Calculated properties

DFT (PBEsol) run on Co6FeHf2 (C2/m) finished: N(E) within ~0.4 eV of E_F = 1.327 states/eV per atom, spin polarisation in the vicinity of the Fermi level = -45.80 %, maximum site-projected spin moment = 1.888 μB
DFT (PBEsol) run on wolframite indium tantalate, Zn dopant on an In site (Zn_In), doped with 25% zinc finished: total spin moment m_s of the cell = 1 μB, maximum site-projected spin moment = 0.102 μB
HSE06 hybrid DFT run on Ga4CuRh3 (I4/mmm), (100)-oriented surface, 6.0 Å thick finished: theoretical bandgap energy = 0.00 eV
DFT (PBEsol) run on Na2CdBr4 (Cmmm), neutral Br vacancy (4-fold site), 28-atom cell, from the pure elements finished: energy of formation = 3.30 eV
DFT (PBEsol) run on cubic GaV4S8, (001)-oriented surface, 9.5 Å thick finished: E_surf = 0.43 J/m2
PET-MAD-S 1.6 (machine-learned potential) run on Al4Cu4Pd4Ti2ZrHf (I-42m) finished: mixing energy relative to HfTiPd2Cu2Al2 and ZrTiPd2Cu2Al2 in the P-4m2 structure = 0.291 meV per atom
r2SCAN meta-GGA run on PbZnF6 (R-3) finished: theoretical bandgap energy = 2.55 eV
DFT (PBEsol) run on Sn4InPd3Sr2 (P-4m2), neutral Pd-on-Sn antisite (Pd_Sn) (site 3 of 3), 30-atom supercell finished: N(E) within ~0.4 eV of E_F = 0.466 states/eV per atom
HSE06 hybrid DFT run on Cs2IBr3F2 (I4mm) finished: theoretical bandgap energy = 3.07 eV
HSE06 hybrid DFT run on ZnNiAs (F-43m), Al dopant on a Zn site (Al_Zn), substitution level 1/8 finished: substitution energy E_sub = -0.92 eV
r2SCAN meta-GGA run on RhHfGe (P31m), Zn dopant on a Ge site (Zn_Ge) (next to 3 Hf and 6 Rh), substitution level 1/9 finished: N(E) within ~0.4 eV of E_F = 0.531 states/eV per atom
r2SCAN meta-GGA run on In2AlGa3As4Sb2 (P1) finished: density = 5.259 g/cm^3, average distance from each atom to its closest neighbor = 2.517 Å, cell parameter a = 7.284 Å, unit-cell parameter b = 7.311 Å, c-axis lattice parameter = 7.320 Å, Al–neighbour distance averaged over the 4 closest atoms = 2.532 Å
optPBE-vdW run on ZnPdLaGe2 (I-4m2), neutral Zn-on-Pd antisite (Zn_Pd), 25-atom supercell (remark: doubtful: the average over energy may be far from the value at the Fermi level itself, and can even change the other way) finished: N(E) within ~0.4 eV of E_F = 0.280 states/eV per atom
HSE06 hybrid DFT run on Cu2Au3Zr3 (P-62m), (10-10)-oriented surface, 11.9 Å thick (remark: doubtful: it includes the strain energy of another functional's geometry) finished: E_surf = 1.56 J/m2
r2SCAN meta-GGA run on Ga5Mn2 (P4/mbm), (100)-oriented surface, 4.3 Å thick finished: total magnetic moment per atom = 0.78 μ_B/atom
HSE06 hybrid DFT run on SnIn4Te5 (I4/mmm), (100)-oriented surface, 8.8 Å thick (remark: doubtful: it includes the strain energy of another functional's geometry) finished: E_surf = 0.20 J/m2
r2SCAN meta-GGA run on Al4ScAs3Se3 (Pmm2) finished: Voigt–Reuss–Hill shear modulus = 19.83 GPa, Hill-averaged Young's modulus = 52.13 GPa, mixing energy relative to Al5As3Se3 and Sc5As3Se3 in the Pmm2 structure = 57.35 meV per atom, ν_VRH = 0.315, polycrystalline longitudinal sound velocity = 4.476 km s⁻¹, transverse elastic wave velocity in the polycrystal = 2.328 km s⁻¹
HSE06 hybrid DFT run on AlZnCuNi (P4mm), neutral Zn vacancy defect (v_Zn), 32-atom supercell finished: N(E) within ~0.4 eV of E_F = 0.264 states/eV per atom
HISS run on MoW2Nb2 (Fmm2), (010)-oriented surface, 6.8 Å thick finished: theoretical bandgap energy = 0.00 eV
DFT (PBEsol) run on CoNb2 (I4/mcm), (101)-oriented surface, 5.7 Å thick finished: N(E) within ~0.2 eV of E_F = 1.240 states/eV per atom
HSE12 run on AcOBr (P4/nmm) finished: theoretical minimum direct energy gap = 5.924 eV
DFT-LDA run on CuCaO2 (Cmcm), neutral Cu vacancy defect (v_Cu), 32-atom supercell finished: N(E) within ~0.4 eV of E_F = 0.138 states/eV per atom
HSE06+D3(BJ) run on ThOHCl (R-3m), sheet, 3 layers finished: theoretical minimum direct energy gap = 5.524 eV, directionally averaged hole effective mass (harmonic mean) = 3.026 m_e
DFT (PBEsol) run on Al4CoRhIr2 (R-3m), Ge dopant on an Al site (Ge_Al) (next to 6 Al, 3 Co, 4 Ir and 1 Rh), substitution level 1/16 finished: cell parameter a = 4.176 Å, c-axis lattice parameter = 20.50 Å, mean dopant–neighbour distance over the 14 closest atoms = 2.718 Å, ΔV_atom/V_atom = 0.371 %